Computed values

[r²SCAN] PdAu14As [Amm2]: formation energy = 0.0 eV per atom